Crystal	System	Functional	Remark	Result
formation of [Al(H₃SiO₄)(H₂O)₅]²⁺ from [Al(H₂O)₆]³⁺ and H₃SiO₄⁻ in aqueous solution with release of H₂O	ligand, in any protonation state: silicate	PBE0-D3(BJ)/SMD//B3LYP-D4 with no outer waters	the same calculation in ωB97M-V/SMD missed its lab check; the method's mean absolute error on like measurements is 8.8 log units	log10 of the stability constant at 25 °C 20.4
the aqueous equilibrium [SnF(H2O)3]⁺ + F⁻ ⇌ [SnF2(H2O)] + 2 H2O	-	ωB97M-V/SMD//B3LYP-D4 with 12 explicit outer waters	this method missed its lab check; the method's mean absolute error on like measurements is 1.8 log units	log10 of the stability constant at 25 °C 2.8; Δ_rG° at 25 °C -16.0 kJ/mol
reaction [GeF₅(H₂O)]⁻ + F⁻ ⇌ [GeF₆]²⁻ + H₂O in aqueous solution	-	PBE0-D3(BJ)/SMD//B3LYP-D4 with no outer waters	the same calculation in ωB97M-V/SMD missed its lab check; the method's mean absolute error on like measurements is 8.8 log units	log10 of the stability constant at 25 °C 16.6
the aqueous equilibrium [Al(C2H3O2)2(H2O)4]⁺ + C2H3O2⁻ ⇌ [Al(C2H3O2)3(H2O)3] + H2O	ligand, in any protonation state: acetate	PBE0-D3(BJ)/SMD//B3LYP-D4 with no outer waters	the same calculation in ωB97M-V/SMD missed its lab check; the method's mean absolute error on like measurements is 8.8 log units	log10 of the stability constant at 25 °C 9.9
solution equilibrium Br^- + [Fe(H₂O)₆]^3+ <=> [FeBr(H₂O)₅]^2+ + H₂O with water as the solvent	-	ωB97M-V/SMD//B3LYP-D4 with no outer waters	this method missed its lab check; the method's mean absolute error on like measurements is 8.1 log units	log10 of the stability constant at 25 °C 10.9; Δ_rG° at 25 °C -62.0 kJ/mol
the aqueous equilibrium [SnF4(H2O)2] + F⁻ ⇌ [SnF5(H2O)]⁻ + H2O	-	PBE0-D3(BJ)/SMD//B3LYP-D4 with 12 explicit outer waters	the same calculation in ωB97M-V/SMD missed its lab check; the method's mean absolute error on like measurements is 2.2 log units	log10 of the stability constant at 25 °C 3.2
aqueous complex formation ([Fe(H₃SiO₄)(H₂O)₅]^2+ + H₃SiO₄^- = [Fe(H₃SiO₄)₂(H₂O)₄]^+ + H₂O)	ligand, in any protonation state: silicate	ωB97M-V/SMD//B3LYP-D4 with 12 explicit outer waters	this method missed its lab check; the method's mean absolute error on like measurements is 1.8 log units	log10 of the stability constant at 25 °C 5.1; Δ_rG° at 25 °C -29.2 kJ/mol
the aqueous equilibrium [Pb(H2O)6]²⁺ + C2O4²⁻ ⇌ [Pb(C2O4)(H2O)3] + 3 H2O	ligand, in any protonation state: oxalate	r²SCAN-D4/SMD//B3LYP-D4 with 12 explicit outer waters	the same calculation in ωB97M-V/SMD missed its lab check; the method's mean absolute error on like measurements is 1.9 log units	log10 of the stability constant at 25 °C 8.1
the aqueous equilibrium [Zn(NO3)(H2O)5]⁺ + NO3⁻ ⇌ [Zn(NO3)2(H2O)4] + H2O	ligand, in any protonation state: nitrate	ωB97M-V/SMD//B3LYP-D4 with 12 explicit outer waters plus a DLPNO-CCSD(T) correction found without them	the same calculation in ωB97M-V/SMD missed its lab check; the method's mean absolute error on like measurements is 2.3 log units	log10 of the stability constant at 25 °C 1.9
binding of Cl⁻ to [Ni(H₂O)₆]²⁺ in aqueous solution to form [NiCl(H₂O)₅]⁺ and H₂O	-	r²SCAN-D4/SMD//B3LYP-D4 with 12 explicit outer waters	the same calculation in ωB97M-V/SMD missed its lab check; the method's mean absolute error on like measurements is 1.9 log units	log10 of the stability constant at 25 °C -0.2
aqueous complexation reaction [Cu(H₂O)₆]2+ + C₆H₅N₃ = [Cu(C₆H₅N₃)(H₂O)₅]2+ + H₂O	ligand, in any protonation state: benzotriazole	PBE0-D3(BJ)/SMD//B3LYP-D4 with no outer waters	the same calculation in ωB97M-V/SMD missed its lab check; the method's mean absolute error on like measurements is 8.8 log units; a structure keeps a stray imaginary mode	log10 of the stability constant at 25 °C 3.3
aqueous equilibrium [CdF3(H2O)2]⁻ + F⁻ ⇌ [CdF4]²⁻ + 2 H2O	-	ωB97M-V/SMD//B3LYP-D4 with no outer waters	this method missed its lab check; the method's mean absolute error on like measurements is 8.1 log units	log10 of the stability constant at 25 °C 8.2; Δ_rG° at 25 °C -46.9 kJ/mol
the aqueous equilibrium [In(H2O)6]³⁺ + C2H2O2S²⁻ ⇌ [In(C2H2O2S)(H2O)4]⁺ + 2 H2O	ligand, in any protonation state: thioglycolate	DLPNO-CCSD(T)/CBS//B3LYP-D4 plus ωB97M-V/SMD solvation with no outer waters	the same calculation in ωB97M-V/SMD missed its lab check; the method's mean absolute error on like measurements is 9.5 log units	log10 of the stability constant at 25 °C 38.7
Cu(H₂O)₄+ + C₃H₁₀N₂ = Cu(C₃H₁₀N₂)(H₂O)+ + 3 H₂O (in water)	ligand, in any protonation state: 1,3-diaminopropane	ωB97M-V/C-PCM//B3LYP-D4 with no outer waters	the same calculation in ωB97M-V/SMD missed its lab check	log10 of the stability constant at 25 °C 13.3
solution-phase equilibrium C₂H₆O₇P₂²⁻ + [Ba(H₂O)₉]²⁺ ⇌ [Ba(C₂H₆O₇P₂)(H₂O)₆]⁰ + 3 H₂O (solvent: water)	ligand, in any protonation state: 1-hydroxyethane-1,1-diphosphonate	r²SCAN-D4/SMD//B3LYP-D4 with no outer waters	the same calculation in ωB97M-V/SMD missed its lab check; the method's mean absolute error on like measurements is 8.8 log units	log10 of the stability constant at 25 °C 8.9
Cu(NH₃)(H₂O)₂+ + NH₃ = Cu(NH₃)₂+ + 2 H₂O (in water)	-	PBE0-D3(BJ)/SMD//B3LYP-D4 with 12 explicit outer waters	the same calculation in ωB97M-V/SMD missed its lab check; the method's mean absolute error on like measurements is 2.2 log units	log10 of the stability constant at 25 °C 5.8
aqueous complexation of [Sn(H₂O)₅]²⁺ by C₆H₅N₃ yielding [Sn(C₆H₅N₃)(H₂O)₃]²⁺ + 2 H₂O	ligand, in any protonation state: benzotriazole	ωB97M-V/SMD//B3LYP-D4 with 12 explicit outer waters	this method missed its lab check; the method's mean absolute error on like measurements is 1.8 log units	log10 of the stability constant at 25 °C -1.3; Δ_rG° at 25 °C 7.6 kJ/mol
the aqueous equilibrium [Fe(H2O)6]³⁺ + C2H3N ⇌ [Fe(C2H3N)(H2O)5]³⁺ + H2O	ligand, in any protonation state: acetonitrile	PBE0-D3(BJ)/SMD//B3LYP-D4 with 12 explicit outer waters	the same calculation in ωB97M-V/SMD missed its lab check; the method's mean absolute error on like measurements is 2.2 log units; a structure keeps a stray imaginary mode	log10 of the stability constant at 25 °C -1.8
solution-phase equilibrium C₂H₆O₇P₂²⁻ + [Ni(H₂O)₆]²⁺ ⇌ [Ni(C₂H₆O₇P₂)(H₂O)₄]⁰ + 2 H₂O (solvent: water)	ligand, in any protonation state: 1-hydroxyethane-1,1-diphosphonate	LC-ωPBE-D3(BJ)/SMD//B3LYP-D4 with no outer waters	the same calculation in ωB97M-V/SMD missed its lab check; the method's mean absolute error on like measurements is 8.8 log units	log10 of the stability constant at 25 °C 16.2
formation of [Cr(NO₃)(H₂O)₅]²⁺ from [Cr(H₂O)₆]³⁺ and NO₃⁻ in aqueous solution with release of H₂O	ligand, in any protonation state: nitrate	ωB97M-V/SMD//B3LYP-D4 with 12 explicit outer waters	this method missed its lab check; the method's mean absolute error on like measurements is 1.8 log units	log10 of the stability constant at 25 °C -3.1; Δ_rG° at 25 °C 17.7 kJ/mol
aqueous equilibrium [Cu(H2O)6]²⁺ + C10H12N2O8⁴⁻ ⇌ [Cu(C10H12N2O8)]²⁻ + 6 H2O	ligand, in any protonation state: ethylenediaminetetraacetate	ωB97M-V/SMD//B3LYP-D4 with no outer waters	this method missed its lab check; the method's mean absolute error on like measurements is 8.1 log units	log10 of the stability constant at 25 °C 49.0; Δ_rG° at 25 °C -279.8 kJ/mol
the aqueous equilibrium [Zn(H2O)6]²⁺ + C3H2O4²⁻ ⇌ [Zn(C3H2O4)(H2O)4] + 2 H2O	ligand, in any protonation state: malonate	ωB97M-V/SMD//B3LYP-D4 with no outer waters	this method missed its lab check; the method's mean absolute error on like measurements is 8.1 log units	log10 of the stability constant at 25 °C 13.0; Δ_rG° at 25 °C -74.3 kJ/mol
the aqueous equilibrium [CoCl4(H2O)2]⁻ + Cl⁻ ⇌ [CoCl5(H2O)]²⁻ + H2O	-	PBE0-D3(BJ)/SMD//B3LYP-D4 with no outer waters	the same calculation in ωB97M-V/SMD missed its lab check; the method's mean absolute error on like measurements is 8.8 log units; a closed shell was kept, though an open one is lower; a structure keeps a stray imaginary mode; a species may have a lower form	log10 of the stability constant at 25 °C -0.8
ligand exchange [Co(H₂O)₆]²⁺ + C₂H₄NO₂⁻ ⇄ [Co(C₂H₄NO₂)(H₂O)₄]⁺ + 2 H₂O in aqueous medium	ligand, in any protonation state: glycinate	ωB97M-V/C-PCM//B3LYP-D4 with no outer waters	the same calculation in ωB97M-V/SMD missed its lab check	log10 of the stability constant at 25 °C 17.4